Calculated properties

Compound; Symmetry; Case; Theory; Result
BiSF; No. 62; atomically thin sheet, thickness 1 layer; HISS+SOC; electron band mass 0.50 m0
cubic perovskite SrSiO3; -; -; r2SCAN+D3(BJ); calculated energy band gap 3.7 eV
LiHfZrN3; C2/m; -; r2SCAN; mixing energy relative to LiHf2N3 and LiZr2N3 in the P-3m1 structure 1.488 meV/atom
chalcopyrite CuBSe2; No. 122; (110) slab, 9.3 Å thick layer; WC; ionization potential (IP) 5.2 eV
Ca2CdBi2; Cmc21; (100) surface, 9.5 Å film; r2SCAN; ionization potential (IP) 4.1 eV
NiC4N2H8O4; C2/m; -; r2SCAN+rVV10; "directional harmonic mean hole mass ⟨1/mh*⟩⁻¹ 1.397 m0; highest spin moment of any atom 1.677 μB"
YNi4Ga2Al; No. 166; (11-20) slab, 6.0 Å thick layer; HSE06; calculated energy band gap 0.0 eV
Mg3ZnO4; No. 8; Na atom occupying a Mg lattice site (Na_Mg) (site 1 of 3), substitution level 1/12; r2SCAN+D3(BJ); "total spin moment ms of the cell 1 μB; highest spin moment of any atom 0.257 μB"
CdZn4S2Se3; R3m; -; PBEsol; θD from elastic constants 272.0 K
cubic Laves phase LaAl2; -; In atom occupying an Al lattice site (In_Al), substitution level 1/16; PBEsol; N(E) within ~0.4 eV of EF 0.626 states/eV per atom
Ba2Nb5O9; No. 123; -; AM05; N(E) within ~0.4 eV of EF 0.212 states/eV per atom
YAl3C3; No. 194; Pb atom occupying an Al lattice site (Pb_Al) (3-fold site), substitution level 1/18; PBEsol; substitutional energy 4.3 eV
SrFeRhP2; I-4m2; -; HSE06; "N(E) within ~0.4 eV of EF 0.270 states/eV per atom; arithmetic mean of the Voigt and Reuss shear moduli 59.22 GPa; VRH Young's modulus 147.9 GPa; elastic stiffness coefficient c11 245.0 GPa; elastic stiffness coefficient c12 71.04 GPa; elastic stiffness coefficient c13 54.16 GPa"
Zr3CN; No. 160; neutral Zr vacancy (V_Zr) (next to 3 C and 3 N), 35-atom host supercell; r2SCAN; "average outward breathing displacement of the defect's nearest neighbours 0.142 Å; displacement d_max of the most displaced host atom 0.148 Å"
Mo4Ni3; P6/mmm; -; BEEF-vdW; bulk elastic modulus 235 GPa
SrLa2SnO6; No. 14; -; MACE-MPA-0 (machine-learned potential); volume per atom 16 Å³/atom